Calculated properties

Sn5Se3Te2 (C2/m) | GGA-PBEsol | Voigt–Reuss–Hill shear modulus: 29.01 GPa | Hill-averaged Young's modulus: 73.19 GPa | Poisson's ratio (Voigt–Reuss–Hill average): 0.262 | longitudinal wave velocity of the polycrystalline aggregate: 3.745 km/s | vt (polycrystal): 2.128 km/s | elastic Debye temperature θD: 231.6 K
PtNO2F6 (No. 65), at a pressure of 2 GPa | HISS | net magnetization: 0.10 μ_B/atom